| formula | system | method | remark | result |
|---|---|---|---|---|
| amorphous InGaZnO4 with a low mass density of 4.75 g cm⁻³ | O atom (bonded to 2 Ga and 1 Zn at 1.82 to 2.14 Å), sample 2, generated by quenching, no defect introduced | r2SCAN | such values missed their lab check; a learned potential made the glass | ¹⁷O QCC (C_Q) -5.43 MHz; EFG asymmetry parameter η 0.61 |
| amorphous indium gallium zinc oxide with an atomic ratio of In:Ga:Zn = 3:1:2 | O atom (neighbours Ga at 1.90 Å (which has 5 O), Zn at 1.91 Å (5 O), In at 2.08 Å (5 O); 2.57 Å from the defect) at an O vacancy (charge +2; the missing O was bonded to 3 In and 1 Zn; nearest metals In at 2.4 Å, In at 2.5 Å, In at 2.6 Å, Zn at 2.8 Å and In at 3.5 Å) | LAK on r²SCAN geometries | such values missed their lab check; a learned potential made the glass | ¹⁷O QCC (C_Q) 4.49 MHz; EFG asymmetry parameter η 0.78 |
| In2O3 in the amorphous state | O atom (bonded to 4 In; 3.11 Å from the defect) at an O vacancy (charge 0; the missing O was bonded to 3 In; nearest metals In at 1.9 Å, In at 2.4 Å, In at 3.1 Å, In at 3.7 Å and In at 3.8 Å) | LAK on r²SCAN geometries | such values missed their lab check; a learned potential made the glass; the structure isn't a minimum in HSE06; it may ionize in a larger cell; includes a lasting rearrangement of the glass | ¹⁷O QCC (C_Q) 1.93 MHz |
| amorphous indium gallium zinc oxide with an atomic ratio of In:Ga:Zn = 5:1:3 | O atom (bonded to 3 In and 1 Zn; 3.52 Å from the defect) at interstitial H (charge +1; as a hydroxyl; nearest metals In at 2.5 Å, In at 2.5 Å, In at 3.0 Å, In at 3.0 Å and In at 3.0 Å) | LAK on r²SCAN geometries | such values missed their lab check; a learned potential made the glass | ¹⁷O QCC (C_Q) 2.04 MHz |
| amorphous In-Ga-Zn oxide (In:Ga:Zn = 2:1:1) | O atom (bonded to 3 In at 2.07 to 2.12 Å), defect-free, quenched sample 4 | LAK on r²SCAN geometries | such values missed their lab check; a learned potential made the glass | ¹⁷O QCC (C_Q) -3.52 MHz |
| amorphous indium gallium zinc oxide with an atomic ratio of In:Ga:Zn = 4:2:3 | O atom (bonded to 2 In, 1 Ga and 1 Zn; 2.73 Å from the defect) at an O vacancy holding two H (charge +2; as one H on metal and a hydroxyl; the missing O was bonded to 3 In and 1 Zn; nearest metals In at 2.0 Å, Zn at 2.1 Å, In at 2.3 Å, In at 2.7 Å and Ga at 3.1 Å) | LAK on r²SCAN geometries | such values missed their lab check; a learned potential made the glass; the sign means little, as η is near 1 | ¹⁷O QCC (C_Q) 1.93 MHz |
| amorphous indium gallium zinc oxide with an atomic ratio of In:Ga:Zn = 1:1:4 | O atom (bonded to 1 In and 3 Zn; 3.92 Å from the defect) at an O vacancy holding two H (charge +2; as one H on metal and a hydroxyl; the missing O was bonded to 1 Ga and 2 Zn; nearest metals Ga at 1.8 Å, Zn at 1.9 Å, Zn at 2.9 Å, Ga at 3.3 Å and Zn at 3.4 Å) | HSE06 on r²SCAN geometries | such values missed their lab check; a learned potential made the glass | ¹⁷O QCC (C_Q) -3.11 MHz |
| amorphous indium gallium zinc oxide with an atomic ratio of In:Ga:Zn = 5:1:6 | O atom (bonded to 1 In and 3 Zn at 1.99 to 2.14 Å), sample 4, generated by quenching, no defect introduced | r2SCAN | such values missed their lab check; a learned potential made the glass | ¹⁷O QCC (C_Q) 3.53 MHz; EFG asymmetry parameter η 0.44 |
| amorphous indium gallium zinc oxide with an atomic ratio of In:Ga:Zn = 3:1:1 | O atom (bonded to 3 In and 1 Ga at 1.88 to 2.42 Å), sample 1, generated by quenching, no defect introduced | LAK on r²SCAN geometries | such values missed their lab check; a learned potential made the glass | ¹⁷O QCC (C_Q) 3.02 MHz |
| amorphous ternary oxide containing indium and gallium in a mole ratio of 1 to 1 | O atom (bonded to 2 In and 1 Ga at 1.85 to 2.25 Å), sample 1, generated by quenching, no defect introduced | HSE06 on r²SCAN geometries | such values missed their lab check; a learned potential made the glass | ¹⁷O QCC (C_Q) -5.39 MHz |
| Ga2O3 in the amorphous state | O atom (bonded to 3 Ga; 2.82 Å from the defect) at an O vacancy (charge 0; the missing O was bonded to 3 Ga; nearest metals Ga at 1.5 Å, Ga at 1.7 Å, Ga at 2.0 Å, Ga at 2.8 Å and Ga at 3.1 Å) | LAK on r²SCAN geometries | such values missed their lab check; a learned potential made the glass | ¹⁷O QCC (C_Q) 3.58 MHz |
| amorphous In-Ga-Zn oxide (In:Ga:Zn = 1:3:2) | O atom (bonded to 2 Ga and 1 Zn; 2.78 Å from the defect) at interstitial H (charge -1; as H on metal; nearest metals Zn at 1.6 Å, In at 2.1 Å, Ga at 2.4 Å, Ga at 3.1 Å and Ga at 3.2 Å) | HSE06 on r²SCAN geometries | such values missed their lab check; a learned potential made the glass; usually not the lowest form at this charge; includes a lasting rearrangement of the glass | ¹⁷O QCC (C_Q) 4.63 MHz |